Task: estimate the SevenNet-0 (machine-learned potential) result for H<sub>4</sub>ZnO<sub>2</sub>Br<sub>2</sub> [C2/m, #12] (remark: without LO-TO splitting).
Answer: highest-frequency Γ mode without LO–TO splitting 3428 cm⁻¹

Task: estimate the PET-MAD-S 1.6 (machine-learned potential) result for BaScAgTe<sub>2</sub>Se [Cmcm, #63].
Answer: v<sub>t</sub> (polycrystal) 2.041 km/s and θ<sub>D</sub>^el 220.1 K

Q: What does LDA give for Zn2Si [Fm-3m] (-2% biaxial strain in the (001) plane)?
A: The softest optical mode frequency at q = 0 (negative if unstable) is 130.8 cm⁻¹.

Q: What does r2SCAN give for ZrNb [P4/nmm, #129]?
A: The ρλ product along [001] is 11.22 10⁻¹⁶ Ω m².